{"compound": "SiO2/Si(001)", "system": "added As atom (bonded to 3 Si at 2.39 to 2.42 Å; 0.5 Å into the Si from the interface) at a Si dangling bond (backed by three Si, a model of the Pb1 centre) with As in place of the Si (charge 0; 0.5 Å into the Si from the interface) in a stack", "method": "PBEsol ΔSCF on HSE06 geometries", "remark": "atoms' shifts narrowly missed their lab check; one small model of the interface", "difference of the As 3d binding energy from that of gaseous AsH3 (the solid's counted from the valence band maximum of Si, and the gas's from the vacuum level) [eV]": -7.80}